Computed values

aqueous Sn-O scission with HF as the etching species (Sn(OH)2F-OSn(OH)3 cluster for SnO2), 3 further explicit waters, etchant at 1 mol/L, a path on which the metal first binds the new group / ωB97M-V/SMD//B3LYP-D4 (remark: this method missed its lab check; includes the metal's uptake of water; the metal may hold too few waters; forms with a further bridge, which can be much lower, were left out) / electronic energy of the second transition state relative to the separated reactants (Sn-O breaks and H transfer): -158.8 kJ/mol
SiF3–N(CH3)2 + H2O (aqueous Si–N cleavage, SiCN cluster model), 3 further explicit waters, in pure water, associative path / ωB97M-V/SMD//B3LYP-D4 (remark: this method missed its lab check; a structure keeps a stray imaginary mode) / electronic energy of the second transition state relative to the separated reactants (H transfer): -17.6 kJ/mol
the aqueous cleavage of the Ge-O bond of Ge(GeH3)3-OGeH3 (a cluster model of germanium's native oxide) by HF with H3O⁺, 3 further explicit waters, etchant at 1 mol/L, its parts already together, associative path / ωB97M-V/SMD//B3LYP-D4 (remark: this method missed its lab check; no saddle was found, so a constrained structure stands in for it) / electronic energy of the second transition state relative to the separated reactants (Ge-O breaks): -65.2 kJ/mol
aqueous cleavage of the Si-Si bond of SiH(OH)-SiH2 in the ring SiH(OH)(SiH2)5 (a cluster model of amorphous silicon) by F⁻, 3 further explicit waters, etchant at 1 mol/L, associative path / ωB97M-V/SMD//B3LYP-D4 (remark: this method missed its lab check; no saddle was found, so a constrained structure stands in for it) / electronic energy of the second transition state relative to the separated reactants (Si-Si breaks): -28.2 kJ/mol